Computed values

crystal  symmetry  method  result
RbLiThSe₃  Cmcm  r2SCAN+rVV10  electron mass (along a) 0.55 m_e; electron mass (along b) 1.1 m_e; electron mass (along c) 1.6 m_e
CaV₂(PO₄)₂  C2/c  r2SCAN+U  electron mass (along b) 0.59 m_e; electron mass (at 10° from a) 3.6 m_e; electron mass (at 10° from the normal to the ab plane) 8.0 m_e
ZnBeS2  Cm  r2SCAN  electron mass (at 11° from c) 0.41 m_e; electron mass (along b) 0.65 m_e; electron mass (at 11° from the normal to the bc plane) 0.72 m_e
ordered KHg₀.₅Cd₀.₅F₃  P2₁/c  r2SCAN  electron mass (along b) 0.53 m_e; electron mass (at 4° from the normal to the ab plane) 0.54 m_e; electron mass (at 4° from a) 0.55 m_e
Na₄SnTe₄  P2₁2₁2₁  r2SCAN+rVV10  electron mass (along b) 0.76 m_e; electron mass (along a) 1.1 m_e; electron mass (along c) 1.3 m_e
Lu(SeO3)F  P21/m  r2SCAN  electron mass (along b) 1.3 m_e; electron mass (at 26° from [101]) 1.3 m_e; electron mass (at 3° from [10−1]) 3.9 m_e
In₂GaPuBr₆  R3  r2SCAN+rVV10  electron mass (in the ab plane) 26 m_e; electron mass (along c) 22 m_e
K₂Li₂CeSe₄  C2/m  r2SCAN+rVV10  electron mass (along b) 24 m_e
Rb2H(BH4)  Imm2  r2SCAN  electron mass (along c) 0.92 m_e; electron mass (along a) 1.5 m_e; electron mass (along b) 1.8 m_e
K5CuAs2  P63/mmc  r2SCAN+rVV10  electron mass (in the ab plane) 0.31 m_e; electron mass (along c) 0.20 m_e
CsTmMnBr6  P312  r2SCAN+U+rVV10  electron mass (in the ab plane) 3.0 m_e; electron mass (along c) 11 m_e
PuSbO₅  C2/c  r2SCAN  electron mass (at 18° from the normal to the bc plane) 2.6 m_e; electron mass (along b) 9.0 m_e; electron mass (at 18° from c) 10 m_e